First-principles data

Pd3Te2 (0001) (#155), slab thickness = 10.6 Å by r2SCAN+rVV10 -> γ_surf 1.28 J m-2
MgPd2Au5 (#55), neutral Au-on-Pd antisite defect, 32-site supercell by r2SCAN+D3(BJ) -> electronic density of states near the Fermi level (within about 0.4 eV) 0.250 states/eV per atom
MoPtPdNi (#99), Pt-site Fe, 1/8 substitution by DFT-PBEsol -> a-axis length 2.696 angstrom, length of lattice vector c 7.510 angstrom, mean dopant-site bond length (CN = 12) 2.720 angstrom, per-atom volume change ΔV/V0 -0.680 %
Pd4Au4Ag, thin film exposing the (100) face, film thickness ~8 Å, plane indexed on the ordered lattice, Cu replacing the outermost Au atoms by SCAN+rVV10 -> electronic density of states near the Fermi level (within about 0.2 eV) 0.801 states/eV per atom
V2Al (#139) by SCAN -> electronic density of states near the Fermi level (within about 0.4 eV) 0.913 states/eV per atom
Zr5NiSb3 (#193), Ni-site Au, 1/4 substitution by DFT (r2SCAN) -> ΔE_sub -0.29 eV
Mg4RhPd2Ag (#166), neutral missing Rh atom, 32-atom simulation cell, with respect to the elemental phases by hybrid DFT (HSE06) (remark: doubtful: it includes the strain energy of another functional's geometry) -> formation energy E_f 1.30 eV
Mg3Pd2Ag3 (#189) by PET-OMat-S (machine-learned potential) -> c44 29.57 GPa, Poisson's ratio νH in the Hill approximation 0.332, polycrystalline longitudinal sound velocity 4.004 km/s, S-wave velocity of the polycrystalline material 2.008 km/s, Debye temperature from elastic constants 257.4 K